Simulation summary

Q: What does r²SCAN+rVV10 give for tetragonal Ra2BaI6 in I4/mmm?
A: The mean atomic volume is 49 A^3/atom.